Computed values

Calculations on gaseous TiCpMe (name: (cyclopentadienyl)(methyl)titanium) with G0W0@ωB97X-D3(BJ)//ωB97X-D3(BJ) (remark: not checked against measurements) yield a binding energy of occupied level 7, counted from the highest, with levels of like energy grouped of 13.4 eV, a binding energy of occupied level 8, counted from the highest, with levels of like energy grouped of 13.5 eV, a binding energy of occupied level 9, counted from the highest, with levels of like energy grouped of 14.0 eV, a binding energy of occupied level 10, counted from the highest, with levels of like energy grouped of 17.7 eV, a binding energy of occupied level 11, counted from the highest, with levels of like energy grouped of 18.2 eV and a binding energy of occupied level 12, counted from the highest, with levels of like energy grouped of 20.5 eV.
With G0W0@ωB97X-D3(BJ)//ωB97X-D3(BJ), we obtain for gaseous W(CO)(N2) (name: carbonyl(dinitrogen)tungsten) (remark: not checked against measurements; a ground state's spin is unsure) a binding energy of occupied level 7, counted from the highest, with levels of like energy grouped of 14.5 eV, a binding energy of occupied level 8, counted from the highest, with levels of like energy grouped of 14.8 eV, a binding energy of occupied level 9, counted from the highest, with levels of like energy grouped of 16.2 eV, a binding energy of occupied level 10, counted from the highest, with levels of like energy grouped of 16.7 eV, a binding energy of occupied level 11, counted from the highest, with levels of like energy grouped of 17.9 eV and a binding energy of occupied level 12, counted from the highest, with levels of like energy grouped of 20.2 eV.
Calculations on gaseous RuCpEt(CO)2 (name: dicarbonyl(cyclopentadienyl)(ethyl)ruthenium) with G0W0@ωB97X-D3(BJ)//ωB97X-D3(BJ) (remark: not checked against measurements) yield a binding energy of occupied level 7, counted from the highest, with levels of like energy grouped of 12.1 eV, a binding energy of occupied level 8, counted from the highest, with levels of like energy grouped of 12.5 eV, a binding energy of occupied level 9, counted from the highest, with levels of like energy grouped of 13.7 eV, a binding energy of occupied level 10, counted from the highest, with levels of like energy grouped of 14.3 eV, a binding energy of occupied level 11, counted from the highest, with levels of like energy grouped of 14.7 eV and a binding energy of occupied level 12, counted from the highest, with levels of like energy grouped of 15.1 eV.
Calculations on gaseous SnCl2(NMe2) (name: dichloro(dimethylamido)tin) with G0W0@ωB97X-D3(BJ)//ωB97X-D3(BJ) (remark: not checked against measurements) yield a binding energy of occupied level 7, counted from the highest, with levels of like energy grouped of 11.7 eV, a binding energy of occupied level 8, counted from the highest, with levels of like energy grouped of 11.9 eV, a binding energy of occupied level 9, counted from the highest, with levels of like energy grouped of 12.2 eV, a binding energy of occupied level 10, counted from the highest, with levels of like energy grouped of 12.6 eV, a binding energy of occupied level 11, counted from the highest, with levels of like energy grouped of 14.7 eV and a binding energy of occupied level 12, counted from the highest, with levels of like energy grouped of 15.0 eV.
Calculations on gaseous GeCl3(OPh) (name: trichloro(phenoxy)germane) with G0W0@ωB97X-D3(BJ)//ωB97X-D3(BJ) yield a binding energy of occupied level 7, counted from the highest, with levels of like energy grouped of 12.8 eV, a binding energy of occupied level 8, counted from the highest, with levels of like energy grouped of 12.8 eV, a binding energy of occupied level 9, counted from the highest, with levels of like energy grouped of 13.0 eV, a binding energy of occupied level 10, counted from the highest, with levels of like energy grouped of 13.0 eV, a binding energy of occupied level 11, counted from the highest, with levels of like energy grouped of 14.2 eV and a binding energy of occupied level 12, counted from the highest, with levels of like energy grouped of 14.6 eV.
Calculations on gaseous CoBr3 (name: cobalt tribromide) with G0W0@ωB97X-D3(BJ)//ωB97X-D3(BJ) (remark: not checked against measurements) yield a binding energy of occupied level 7, counted from the highest, with levels of like energy grouped of 11.6 eV, a binding energy of occupied level 8, counted from the highest, with levels of like energy grouped of 11.9 eV, a binding energy of occupied level 9, counted from the highest, with levels of like energy grouped of 12.0 eV, a binding energy of occupied level 10, counted from the highest, with levels of like energy grouped of 12.4 eV, a binding energy of occupied level 11, counted from the highest, with levels of like energy grouped of 12.5 eV and a binding energy of occupied level 12, counted from the highest, with levels of like energy grouped of 13.4 eV.
Calculations on gaseous InHEt (name: ethylhydridoindium) with G0W0@ωB97X-D3(BJ)//ωB97X-D3(BJ) (remark: not checked against measurements) yield a binding energy of occupied level 7, counted from the highest, with levels of like energy grouped of 13.4 eV, a binding energy of occupied level 8, counted from the highest, with levels of like energy grouped of 14.6 eV, a binding energy of occupied level 9, counted from the highest, with levels of like energy grouped of 15.2 eV, a binding energy of occupied level 10, counted from the highest, with levels of like energy grouped of 20.0 eV, a binding energy of occupied level 11, counted from the highest, with levels of like energy grouped of 23.6 eV and a binding energy of occupied level 12, counted from the highest, with levels of like energy grouped of 24.2 eV.
With G0W0@ωB97X-D3(BJ)//ωB97X-D3(BJ), we obtain for gaseous Ge(OEt) (name: ethoxogermanium) (remark: not checked against measurements) a binding energy of occupied level 7, counted from the highest, with levels of like energy grouped of 13.5 eV, a binding energy of occupied level 8, counted from the highest, with levels of like energy grouped of 14.1 eV, a binding energy of occupied level 9, counted from the highest, with levels of like energy grouped of 14.6 eV, a binding energy of occupied level 10, counted from the highest, with levels of like energy grouped of 16.1 eV, a binding energy of occupied level 11, counted from the highest, with levels of like energy grouped of 17.3 eV and a binding energy of occupied level 12, counted from the highest, with levels of like energy grouped of 20.6 eV.